DFT results

- α-cristobalite SiO2(101) with a single-silanol surface concentration of 4.9 × 10¹⁴ cm⁻², reaction O-Si(OH)(OEt)2* + H2O → O-Si(OH)2(OEt)* + EtOH (co-reactant's ligand exchange; following O-H* + Si(OEt)4 → O-Si(OEt)3* + EtOH and then O-Si(OEt)3* + H2O → O-Si(OH)(OEt)2* + EtOH; the grafted Si is bonded to one O of the surface), simulation cell of area 1.63 nm²: r2SCAN+rVV10 (remark: charges from the smooth valence density) transition-state Bader charge of the reacting silicon atom 3.24 e